First-principles data

Compound & Space group & Case & Functional & Remark & Result \\
\hline
ZnInGaO4 & R3m & Sc on Ga's site, ordered model, neutral, 1e20 defects/cm³, averaged over directions & r²SCAN + T-matrix and Boltzmann transport & this method missed its lab check; the real, disordered material conducts heat much less well & 300 K lattice thermal conductivity with phonon MFPs boundary-limited to 20 nm 5.65 W m⁻¹ K⁻¹; 300 K lattice thermal conductivity with phonon MFPs boundary-limited to 100 nm 10.2 W m⁻¹ K⁻¹; 300 K lattice thermal conductivity with phonon MFPs boundary-limited to 1000 nm 17.2 W m⁻¹ K⁻¹ \\
a-GaZnO (Ga:Zn = 2:1) & - & O atom (bonded to 3 Ga at 1.83 to 1.89 Å), undefected host, quenched structure no. 2 & r2SCAN & such values missed their lab check; a learned potential made the glass & nuclear quadrupole coupling constant C_Q of ¹⁷O 5.17 MHz; η (EFG) 0.42 \\
amorphous In-Ga-Zn oxide (In:Ga:Zn = 5:1:6) & - & Zn atom (bonded to 5 O; to 4 O without the defect; 2.28 Å from the defect) at interstitial H (charge +1; as a hydroxyl; nearest metals Zn at 2.3 Å, In at 2.4 Å, In at 2.5 Å, Zn at 2.6 Å and In at 3.0 Å) & r2SCAN & not checked against measurements; a learned potential made the glass; without the cell's charged background, about 0.2 eV higher per unit of positive charge; with the core hole its sign may differ & initial-state contribution to the Zn 1s binding energy shift from the average over Zn atoms in the defect-free film 0.04 eV; initial-state Zn 1s core-level binding energy shift relative to the same atom in the defect-free structure 0.36 eV \\
process LaCl₂(g) + e⁻ → LaCl(g) + Cl⁺(g) + 2e⁻ & - & - & PBE0-D3(BJ)//ωB97X-D3(BJ) & not checked against measurements; a ground state's spin is unsure & thermodynamic energy threshold E_thr at 0 K 18.17 eV \\
monoclinic hafnium dioxide & - & point defect Nᵢ, total magnetic moment 0 μB for q = +1 and 1 μB for q = 0, metastable configuration at q = 0 & DD-r²SCAN & depends on the cell's size & configuration-coordinate difference ΔQ between the q = +1 and q = 0 equilibrium geometries 2.31 amu^½ Å; largest atomic displacement between the +1 and 0 charge states 0.20 Å \\
polar orthorhombic (Pca21) ZrO₂ with Sc on 6.25% of the cation sites and V on 6.25% of the cation sites & - & unstressed, disorder represented by a single Zr₂₈Sc₂V₂O₆₄ quasirandom cell & PBEsol & not checked against measurements & mean optical dielectric constant 5.71 \\
beta-trisilicon tetranitride & - & Ti_Si-V_N associate, charge -2, spin 1/2, on the N site with 3 Si at a mean 1.74 Å, about Cs symmetry, nucleus: Si with 4 N at 1.67 to 1.76 Å, 3.2 Å from the atom with the most spin, mean of 2 alike & DD-PBE0 on HSE06 geometries & - & integrated spin magnetization in the atom's Voronoi volume 0.001 electrons \\
gas-phase reaction CoF2 + NH3 → CoF(NH2) + HF & - & - & PBE0-D3(BJ) & not checked against measurements & ΔH_rxn at 298 K 61.7 kJ/mol; ΔS_rxn at 298 K and 1 bar 13 J/(mol K) \\
Ga substituting for one Al atom at a depth of 2.2 Å in Al/Rh-terminated RhAl(110) & - & - & rev-vdW-DF2 & - & Ga height above the topmost atoms of the clean surface -2.19 Å; off-centre displacement of the gallium atom 0.01 Å; d_min(Ga–Rh) 2.50 Å; d_min(Ga–Al) 3.00 Å; net Bader charge of Ga 0.57 e; max. host atom displacement 0.02 Å \\
interstitial molecular O₂ in amorphous gallium zinc oxide (Ga:Zn = 1:5) & - & at a site beside a void where it rests at charge 0 as a triplet O2 molecule, with O bonded to Zn at 2.44 Å, and O bonded to Zn at 2.40 Å & HISS & a learned potential made the glass; not checked against measurements, and a related check on crystals missed; one site in one model & effective Hubbard correlation energy U of the defect 0.24 eV \\
monoclinic P21/c ZrO₂ with 12.5% cation-site Y doping and 3.12% of O sites vacant for charge compensation & - & unstressed, disorder represented by a single Zr₂₈Y₄O₆₂ quasirandom cell & PBEsol & not checked against measurements & calculated VBM–CBM gap (counting any defect levels) 3.51 eV \\
otherwise H-covered 4H-SiC(0001) with bilayer steps & - & reaction C2H2(g) → C2H2* (addition to dangling bonds; one C atom bonds to each site) at two neighbouring atoms of a step's edge (bare C and bare C), 2.62 nm² cell & transition-state theory on HSE06-D3(BJ)//r²SCAN+rVV10 & r2SCAN+rVV10 missed its lab check on barriers; a spin crossing wasn't calculated & log rate (base 10, s⁻¹ per free site) with the gas at 1 Torr as the initial state, at 1100 °C 3.0; log rate (base 10, s⁻¹ per free site) with the gas at 1 Torr as the initial state, at 1350 °C 3.2; log rate (base 10, s⁻¹ per free site) with the gas at 1 Torr as the initial state, at 1600 °C 3.3 \\
the gas-phase insertion SiH2I2 + SiH2 → SiH2ISiH2I & - & - & r²SCAN-D4//ωB97X-D3(BJ) & - & Δ_rH(298 K) -258.1 kJ/mol \\
N out-diffusion at the Cu(111) surface & - & 2.0 N atoms/nm², from the most stable subsurface site within 2.15 Å of the surface to the most stable surface site & RPBE on rescaled rev-vdW-DF2 geometries & - & overall activation barrier E_a (not ZPE-corrected) 0.21 eV \\
amorphous Al2O3 with 7.2 OH per nm² & - & reaction O-H* + RuCpEt(CO)2 → O-RuEt(CO)2* + CpH (RuCpEt(CO)2 = dicarbonyl(cyclopentadienyl)(ethyl)ruthenium), 1.11 nm² cell, gas at 10 Pa & transition-state theory on HSE06-D3(BJ)//r²SCAN+rVV10 & r2SCAN+rVV10 missed its lab check on sticking probabilities; a higher saddle may lie on the way; includes a surface proton's move; one patch of a glass that a learned potential made; the slab has a lower form & E_a(from adsorbed state, 250 °C) in the Arrhenius rate law 1.28 eV; lg(k/s⁻¹) for the reaction starting from the adsorbed state, 250 °C 0.4 \\
Al3Sc & Pm-3m & Co migration by the vacancy mechanism, on Al's site, paired with a vacancy of Al, rich limits set by the pure elements or spontaneous vacancies, ignoring other compounds & r2SCAN & this method missed its lab check; diffusion in real samples may be far faster & activation energy of diffusion with equilibrium vacancies, Al-rich 2.94 eV; activation energy of diffusion with equilibrium vacancies, Sc-rich 2.28 eV \\
aqueous cleavage of the Si-H bond of Si-H on the dimer of a nine-atom cage cut from Si(100) and capped with H (a cluster model of silicon) by OH⁻ & - & 3 extra explicit H2O, [etchant] = 1 M, associative pathway & ωB97M-V/C-PCM//B3LYP-D4 & this method missed its lab check; the change with temperature is unreliable & log10 of the per-bond transition state theory rate in s⁻¹ at 80 °C in 1 M etchant 1.2 \\
PbS & Fm-3m & (110) surface, 16.9 Å slab, relaxed in the 1×1 cell, cut between atomic planes 2.11 Å apart, with Pb and S outermost on both sides, for the outermost Pb atom & r2SCAN & may depend on the slab's thickness & z − z_bulk (z along the outward surface normal) -0.08 Å; lateral atomic relaxation from the bulk-truncated position 0.49 Å; net Bader charge 0.98 e; closest Pb-S contact 2.69 Å \\
otherwise adsorbate-free Si(001)-(2×1) & - & reaction Cl* + H* → HCl(g) (recombinative desorption) at the two atoms of one dimer (Ge-Cl and Ge-H), surface supercell of 2.36 nm² & HSE06-D3(BJ)//r²SCAN+rVV10 & r2SCAN+rVV10 missed its lab check on barriers & barrier height 1.66 eV; activation energy of the reverse reaction starting from the adsorbed products 0.09 eV; overall kinetic barrier for reaction and desorption (largest cumulative climb between any state and a later one) 1.93 eV \\
Mo(110)-(2×1)-O (θ = 1/2, 3-fold hollow sites) & - & Cl atom (bonded to 3 Mo of the surface) of reacted AlCl3 (split into AlCl2 (on O) and Cl (on Mo)), coverage = 0.89/nm2 & r²SCAN ΔSCF on r²SCAN+rVV10 geometries & its lab check passed, but had no case like this; other products may be lower & Cl 2p3/2 core-level binding energy relative to E_F (calibrated against one experimental peak) 198.98 eV \\
adsorbate-free Rh (111) facet & - & Ru atom (in C5H5Ru; bonded to 5 C, and to 3 Rh of the surface) of the adsorbed product of the step RuCp2 → Ru(C5H5)* + C5H5*, coverage = 1.01/nm2 & r²SCAN ΔSCF on r²SCAN+rVV10 geometries & not checked against measurements; the product may have lower forms; less sure for a transition metal in a compound & core-level Ru 3d5/2 binding-energy shift (relative to Ru bonded to 10 C in gaseous RuCp2, after adding the adsorbate-free surface's work function) -0.97 eV; initial-state part of the Ru 3d5/2 shift (relative to Ru bonded to 10 C in gaseous RuCp2, after adding the adsorbate-free surface's work function) 2.29 eV; final-state (screening) part of the Ru 3d5/2 shift (relative to Ru bonded to 10 C in gaseous RuCp2, after adding the adsorbate-free surface's work function) -3.26 eV \\
wurtzite ZnO & P63mc & N on O's site, charge -1, atom: Zn with 1 N at 1.91 Å and 3 O at 2.01 to 2.02 Å, 1.9 Å from the defect & PBEsol ΔSCF on r²SCAN geometries & such values missed their lab check, which had only other elements & Zn 2p BE shift vs. pristine crystal -0.89 eV \\
diamond cubic elemental silicon & Fd3̄m & In_Si-Te_Si associate, charge +1, atom: Si with 3 Si at 2.34 to 2.35 Å and 1 Te at 2.59 Å, 2.6 Å from the defect & r²SCAN ΔSCF & such values missed their lab check; one k-point can split like atoms by about 0.3 eV; the frozen core may make Si's shifts 10 to 20% too large & Si 2p BE shift vs. pristine crystal 0.96 eV; Si 2p initial-state CLS vs. defect-free bulk 1.01 eV; final-state term of the Si 2p CLS (referenced to the defect-free bulk) -0.05 eV \\
In-Ga-Zn oxide (amorphous, 5:1:3 metal atomic ratio) & - & In atom (bonded to 6 O at 2.11 to 2.34 Å), undefected host, quenched structure no. 4 & LAK on r²SCAN geometries & such values missed their lab check, which had only other elements; a learned potential made the glass & ¹¹⁵In quadrupole coupling C_Q (eQV_zz/h) -180 MHz \\